DFT results

[GGA-PBEsol] Cr1 Mn3 V4 (P4/mmm, tetragonal), (1 1 0) surface plane, thickness t = 4.0 Å: DOS near EF (about ±0.2 eV) = 1.497 states/eV per atom
[r²SCAN] CaV2Ga4 (I4/mmm), (101) surface, 8.1 Å film: DOS near EF (about ±0.2 eV) = 0.579 states/eV per atom
[r2SCAN+SOC] Te1 Ti3 (Pm-3m, cubic): DOS near EF (about ±0.2 eV) = 1.230 states/eV per atom
[r²SCAN] Fe1 Hf2 Mn3 (P6_3/mmc, hexagonal), (10-10) surface plane, thickness t = 12.5 Å: DOS near EF (about ±0.2 eV) = 0.807 states/eV per atom, spin polarization near the Fermi level = -33.95 %, highest spin moment of any atom = 3.931 μB